Simulation summary

transition-state theory on HSE06-D3(BJ)//r²SCAN+rVV10 run on chlorinated (-111) facet of m-HfO2 carrying 9.2 Cl per square nanometre, ligand transfer Cl* + Zn(CH3)2 → CH3* + ZnCl(CH3), which hands CH3 to a top Hf atom (originally bonded to 4 O and 3 Cl), 1.31 nm² slab cell (remark: r2SCAN+rVV10 missed its lab check on barriers; includes the strain of a crowded layer; the products lie above the transition state) finished: log10 of the rate in s⁻¹ at which a free site reacts over the barrier with the gas at 1 Torr, 150 °C = -5.4, log10 of the rate in s⁻¹ at which a free site reacts over the barrier with the gas at 1 Torr, 250 °C = -4.2, log10 of the rate in s⁻¹ at which a free site reacts over the barrier with the gas at 1 Torr, 350 °C = -3.4, log10 of the rate coefficient in s⁻¹ for crossing the activation barrier from the adsorbed state, 150 °C = 0.5, log10 of the rate coefficient in s⁻¹ for crossing the activation barrier from the adsorbed state, 250 °C = 2.6, log10 of the rate coefficient in s⁻¹ for crossing the activation barrier from the adsorbed state, 350 °C = 4.0